Calculated properties

With PBE+D3(BJ), we obtain for a neutral sulfur vacancy (site 3 of 7) in NbMo$_3$S$_7$Se (space group No. 156) (36-atom simulation cell) a mean outward shift of the defect site's first shell of neighbours of 0.012 Å and a largest shift of a host atom of 0.083 Å.

Calculations on a neutral antimony vacancy (site 1 of 2) in Al$_6$PAs$_3$Sb$_2$ (space group No. 25) (24-atom simulation cell) with SCAN yield a largest spin moment on one atom of 0.064 μB.